reaction AlH(Cp)* → Al(Cp)* + H* on Al-terminated Ni2Al3(10-11) / harmonic transition-state theory on r2SCAN+rVV10//rev-vdW-DF2 (remark: the same calculation in rev-vdW-DF2 missed its lab check on barriers) / log10(k_f/s⁻¹) at 200 °C 10.0 / log10(k_f/s⁻¹) at 300 °C 10.8 / log10(k_f/s⁻¹) at 400 °C 11.4 / log10 of the reverse reaction rate per site in s⁻¹ at unit coverages and 300 °C 9.3
RuCl4(ads) → RuCl3(ads) + Cl(ads) on Ru(0001) at a H precoverage of 11.8 nm⁻², lateral cell area: 1.02 nm² / harmonic transition-state theory on r2SCAN+rVV10//rev-vdW-DF2 (remark: the same calculation in rev-vdW-DF2 missed its lab check on clean surfaces' barriers; may be too fast, as any rise to the separated fragments isn't counted; may be bound too weakly, as this method favours another spin) / log10(k_f/s⁻¹) at 200 °C 8.7 / log10(k_f/s⁻¹) at 300 °C 9.5 / log10(k_f/s⁻¹) at 400 °C 10.0 / base-10 logarithm of the reaction probability per incident gas molecule at 300 °C, if not blocked by the layer 0.0
Ir(CH2CHCH)(CO)3(a) → Ir(CO)3(a) + CH2CHCH(a) on the iridium (211) surface / harmonic transition-state theory on RPBE//rev-vdW-DF2 / log10(k_f/s⁻¹) at 200 °C 10.6 / log10(k_f/s⁻¹) at 300 °C 11.0 / log10(k_f/s⁻¹) at 400 °C 11.2 / log10 of the reverse reaction rate per site in s⁻¹ at unit coverages and 300 °C -4.1
C2H4(a) → 2 CH2(a) over the Al/Ru-terminated RuAl(110) facet / harmonic transition-state theory on RPBE//rev-vdW-DF2 / log10(k_f/s⁻¹) at 200 °C -0.6 / log10(k_f/s⁻¹) at 300 °C 1.7 / log10(k_f/s⁻¹) at 400 °C 3.4 / log10 of the reverse reaction rate per site in s⁻¹ at unit coverages and 300 °C 3.7 / log10 of the reactive sticking probability at 300 °C -9.5
reaction Hf(N(CH3)2)Cp(NH)* + H* → HfCp(NH)* + HN(CH3)2* on Hf/N-terminated HfN(100) / harmonic transition-state theory on rev-vdW-DF2 (remark: this method missed its lab check on barriers; a lower minimum lies just before the saddle) / log10 of the forward rate constant in site⁻¹ s⁻¹ at 200 °C and unit coverages -6.7 / log10 of the forward rate constant in site⁻¹ s⁻¹ at 300 °C and unit coverages -3.2 / log10 of the forward rate constant in site⁻¹ s⁻¹ at 400 °C and unit coverages -0.7
the reaction CF2C(O)CHC(CF3)O* → CF2C(O)CC(CF3)O* + H* on Al/Cu-terminated η2-CuAl(001) (axes b < c < a) / harmonic transition-state theory on rev-vdW-DF2 (remark: this method missed its lab check on barriers) / log10(k_f/s⁻¹) at 200 °C -2.9 / log10(k_f/s⁻¹) at 300 °C 0.0 / log10(k_f/s⁻¹) at 400 °C 2.0 / log10 of the reverse reaction rate per site in s⁻¹ at unit coverages and 300 °C 4.3
the reaction Co(acac)2* + H* → Co(acac)* + Hacac* on Si-terminated CoSi2(111) precovered with 8.1 H per nm², 1.49 nm² cell, Hacac: acetylacetone (enol), acac: acetylacetonate / harmonic transition-state theory on rev-vdW-DF2 (remark: this method missed its lab check on clean surfaces' barriers; the layer has a lower arrangement that the search missed; the barrier may be too high, as the path starts above the reactants' lowest state; DFT didn't follow the whole path; may be too fast, as any rise to the separated fragments isn't counted) / log10 of the forward rate constant in site⁻¹ s⁻¹ at 200 °C and unit coverages 2.2 / log10 of the forward rate constant in site⁻¹ s⁻¹ at 300 °C and unit coverages 4.4 / log10 of the forward rate constant in site⁻¹ s⁻¹ at 400 °C and unit coverages 6.0
Cl elimination from adsorbed Ta(CH3)3Cl2 to adsorbed Ta(CH3)3Cl on Al-terminated Al3Ta(110) already carrying 7.2 Cl/nm², lateral cell area: 1.4 nm² / harmonic transition-state theory on r2SCAN+rVV10//rev-vdW-DF2 (remark: the same calculation in rev-vdW-DF2 missed its lab check on clean surfaces' barriers; the surface itself rearranges; the layer rearranges into a lower form than its reference; the layer has a lower arrangement that the search missed; the barrier may be far too high, as the path may not begin at the reactant's lowest pose; counts from the reactant's rearranged layer; may include a further rebuilding of the surface; only an estimate, as no saddle converged; may be too fast, as any rise to the separated fragments isn't counted) / log10(k_f/s⁻¹) at 200 °C -5.7 / log10(k_f/s⁻¹) at 300 °C -2.3 / log10(k_f/s⁻¹) at 400 °C 0.1
the reaction MoCp(CO)2(NO)* → MoCp(CO)2* + NO* on Mo(321) precovered with 6.6 CO per nm², 1.67 nm² cell / harmonic transition-state theory on RPBE//rev-vdW-DF2 (remark: the saddle has no imaginary mode on a rigid slab; the layer rearranges into a higher form than its reference, and a lower one may exist; may be too fast, as any rise to the separated fragments isn't counted) / log10(k_f/s⁻¹) at 200 °C 7.0 / log10(k_f/s⁻¹) at 300 °C 8.0 / log10(k_f/s⁻¹) at 400 °C 8.8 / base-10 logarithm of the reaction probability per incident gas molecule at 300 °C, if not blocked by the layer -0.6
the reaction CCHCH2CHCCHCO* → CCHCH2CHCCHC* + O* on Pt(111) / harmonic transition-state theory on optB88-vdW//rev-vdW-DF2 (remark: the same calculation in rev-vdW-DF2 missed its lab check on barriers) / log10(k_f/s⁻¹) at 200 °C -16.7 / log10(k_f/s⁻¹) at 300 °C -11.6 / log10(k_f/s⁻¹) at 400 °C -8.0 / log10 of the reverse reaction rate per site in s⁻¹ at unit coverages and 300 °C -0.2
surface step Rh(COD)* + O* → Rh* + cyclo[CH(O)CH2CH2CHCHCH2CH2CH]* on Rh(100), cod: 1,5-cyclooctadiene / harmonic transition-state theory on rev-vdW-DF2 (remark: this method missed its lab check on barriers; the saddle is only one stage's, and another may be higher; DFT didn't follow the whole path) / log10 of the forward rate constant in site⁻¹ s⁻¹ at 200 °C and unit coverages -8.8 / log10 of the forward rate constant in site⁻¹ s⁻¹ at 300 °C and unit coverages -5.3 / log10 of the forward rate constant in site⁻¹ s⁻¹ at 400 °C and unit coverages -2.8 / log10 of the reverse reaction rate per site in s⁻¹ at unit coverages and 300 °C 2.3
the reaction Si2H6* → 2 SiH3* on Ni/Si-terminated NiSi(111) precovered with 1.9 (EtCp) per nm², 1.54 nm² cell / harmonic transition-state theory on r2SCAN+rVV10//rev-vdW-DF2 (remark: the same calculation in rev-vdW-DF2 missed its lab check on clean surfaces' barriers; the barrier may be far too high, as the top wasn't joined to the reactant; no saddle, as the path falls straight to the products) / log10(k_f/s⁻¹) at 200 °C 8.8 / log10(k_f/s⁻¹) at 300 °C 9.0 / log10(k_f/s⁻¹) at 400 °C 9.1 / log10 of the reverse reaction rate per site in s⁻¹ at unit coverages and 300 °C -3.7
reaction Sc(CH3NCH2)* → Sc* + CH3NCH2* on Sc/Si-terminated ScSi(010) (axes c < a < b) / harmonic transition-state theory on optB88-vdW//rev-vdW-DF2 (remark: the same calculation in rev-vdW-DF2 missed its lab check on barriers) / log10(k_f/s⁻¹) at 200 °C -5.4 / log10(k_f/s⁻¹) at 300 °C -2.1 / log10(k_f/s⁻¹) at 400 °C 0.2 / log10 of the reverse reaction rate per site in s⁻¹ at unit coverages and 300 °C 10.8
reaction cyclo[CCCHCHCHCH]* → CCHCHCHCHC* on Mo/Si-terminated tetragonal MoSi2(110) / harmonic transition-state theory on RPBE//rev-vdW-DF2 / log10(k_f/s⁻¹) at 200 °C -9.2 / log10(k_f/s⁻¹) at 300 °C -5.2 / log10(k_f/s⁻¹) at 400 °C -2.4 / 300 °C reverse rate constant, log10(k/s⁻¹) -1.8
the reaction MoCl5* → MoCl4* + Cl* on Si-terminated Mo3Si(110) precovered with 17.7 Mo per nm², 1.35 nm² cell / harmonic transition-state theory on r2SCAN+rVV10//rev-vdW-DF2 (remark: the same calculation in rev-vdW-DF2 missed its lab check on clean surfaces' barriers; an adsorbed state may be short-lived; it may split as it lands; may be too fast, as any rise to the separated fragments isn't counted; a reactant or product has no intact minimum; further bonds break past the saddle) / log10(k_f/s⁻¹) at 200 °C 12.1 / log10(k_f/s⁻¹) at 300 °C 12.2 / log10(k_f/s⁻¹) at 400 °C 12.3
the reaction SiFCH3* → CH3* + SiF* on Si-terminated ZrSi2(021) (axes c < a < b) / harmonic transition-state theory on rev-vdW-DF2 (remark: this method missed its lab check on barriers) / log10(k_f/s⁻¹) at 200 °C -1.7 / log10(k_f/s⁻¹) at 300 °C 0.7 / log10(k_f/s⁻¹) at 400 °C 2.4 / log10 of the reverse reaction rate per site in s⁻¹ at unit coverages and 300 °C -3.8
the reaction SiH3N(CH3)2* → SiH2N(CH3)2* + H* on Si-terminated tetragonal WSi2(112) precovered with 4.0 N(CH3)2 per nm², 1.24 nm² cell / harmonic transition-state theory on rev-vdW-DF2 (remark: this method missed its lab check on clean surfaces' barriers; may be too fast, as any rise to the separated fragments isn't counted) / log10(k_f/s⁻¹) at 200 °C -2.2 / log10(k_f/s⁻¹) at 300 °C 0.2 / log10(k_f/s⁻¹) at 400 °C 1.8 / base-10 logarithm of the reaction probability per incident gas molecule at 300 °C, if not blocked by the layer -13.2
reaction MoH2Cp2* + H* → MoH2(Cp)* + CpH* on Si-terminated Mo5Si3(110) / harmonic transition-state theory on RPBE//rev-vdW-DF2 (remark: the path may rise further; only an estimate, as no saddle converged) / log10 of the forward rate constant in site⁻¹ s⁻¹ at 200 °C and unit coverages 2.8 / log10 of the forward rate constant in site⁻¹ s⁻¹ at 300 °C and unit coverages 4.8 / log10 of the forward rate constant in site⁻¹ s⁻¹ at 400 °C and unit coverages 6.2 / log10 of the reverse reaction rate per site in s⁻¹ at unit coverages and 300 °C -9.3
reaction SiH2Cl2* → SiHCl2* + H* on Si-terminated PtSi(011) (axes b < a < c) precovered with 3.8 CH2CHCH2 per nm², lateral cell area: 1.58 nm² / harmonic transition-state theory on r2SCAN+rVV10//rev-vdW-DF2 (remark: the same calculation in rev-vdW-DF2 missed its lab check on clean surfaces' barriers) / log10(k_f/s⁻¹) at 200 °C 2.6 / log10(k_f/s⁻¹) at 300 °C 4.1 / log10(k_f/s⁻¹) at 400 °C 5.1 / log10 of the reverse reaction rate per site in s⁻¹ at unit coverages and 300 °C -0.4 / base-10 logarithm of the reaction probability per incident gas molecule at 300 °C, if not blocked by the layer -8.1